PBEsol predicts that ThOs2Si2 (I4/mmm) (+1.5% uniaxial strain along [001]) has a density of states within about 0.2 eV of the Fermi level of 0.542 states/eV per atom, an energy relative to the unstrained cell of 2.632 meV/atom and a uniaxial stress, positive in tension of 2.985 GPa.
r2SCAN predicts that fluorite-type NiSi$_2$ has a density of states within about 0.2 eV of the Fermi level of 0.271 states/eV per atom and a mean Fermi velocity of 6.750 10⁵ m/s.
PBE predicts that monoclinic LuInGaAlO$_6$ (Cm, no. 8) (uniaxial strain ∥ [010]: +2.4%) has a lattice constant a of 12.00 Å, a lattice constant b of 3.340 Å, a lattice constant c of 6.058 Å, a density of 6.650 g/cm³, a mean distance to the nearest neighbour of 1.940 Å and a shortest distance from Lu to its first shell of neighbours of 2.210 Å.
PBEsol gives B2 MgLa (Pm$\bar{3}$m, no. 221) a density of states within about 0.2 eV of the Fermi level of 1.008 states/eV per atom, a mean Fermi velocity of 3.741 10⁵ m/s, a shear modulus (Hill average) of 21.83 GPa, a Young's modulus (Hill average) of 54.76 GPa, an elastic constant C11 of 48.94 GPa and an elastic constant C12 of 31.15 GPa.
PBE gives HfSnTe4 (P-4m2) (remark: doubtful: it includes the strain energy of another functional's geometry) a formation energy of -0.24 eV/atom.
r2SCAN gives anatase-type ZrO2 (I41/amd) (-3% biaxial strain in the (110) plane) an electron effective mass of 0.62 m_e.
SevenNet-l3i5 (machine-learned potential) gives cubic MgCd$_2$TeO$_6$ (Fm$\bar{3}$m, no. 225) a lowest optical phonon at the zone centre (negative if imaginary) of -276.7 cm⁻¹.
PBEsol gives FeCo2Ni (P4/mmm) a Drude plasma energy (along c) of 6.338 eV, a resistivity times mean free path, ρλ (mean over directions) of 6.635 10⁻¹⁶ Ω m², a resistivity times mean free path, ρλ (in the basal plane) of 6.792 10⁻¹⁶ Ω m² and a resistivity times mean free path, ρλ (along c) of 6.341 10⁻¹⁶ Ω m².
revPBE gives CsCl-type AgSc a density of states within about 0.2 eV of the Fermi level of 0.867 states/eV per atom and a mean Fermi velocity of 4.270 10⁵ m/s.
SCAN predicts that cubic TiGa$_3$ (Pm$\bar{3}$m, no. 221) has a calculated band gap of 0.00 eV. In experiments on TiGa3 (tetragonal, I4/mmm), the band gap is 0 eV (a metal, no gap).
GFN1-xTB (tight binding) predicts that orthorhombic Mo$_3$WSe$_8$ (Pmm2, no. 25) ((010)-plane biaxial strain: +1.5%) has an electron effective mass of 1.00 m_e.
PET-MAD-S 1.6 (machine-learned potential) gives tetragonal ScYN$_2$ (P4/mmm, no. 123) a lowest optical phonon at the zone centre (negative if imaginary) of 36.77 cm⁻¹.
PBEsol predicts that orthorhombic Cd$_2$Nb (Fddd, no. 70) (remark: doubtful) has a lattice constant a of 5.240 Å.
PBEsol gives orthorhombic Cs$_2$S$_3$ (Cmc2$_1$, no. 36) ((010)-plane biaxial strain: +2%) a lowest optical phonon at the zone centre (negative if imaginary) of 31.34 cm⁻¹.
SevenNet-0 (machine-learned potential) predicts that orthorhombic Pd$_2$SiGe (Pmc2$_1$, no. 26) has a shear modulus (Hill average) of 22.51 GPa and a Young's modulus (Hill average) of 63.63 GPa.
PET-MAD-S 1.6 (machine-learned potential) predicts that rhombohedral Na$_4$AsF (R$\bar{3}$m, no. 166) (remark: without LO-TO splitting) has a highest zone-center phonon of 424 cm-1.